According to WC, Al2STe2 [Imm2] has an electron effective mass of 0.38 m₀.
According to PBEsol, AgMg₂BO₄ [I-42m, no. 121] has an electron effective mass of 0.36 m₀.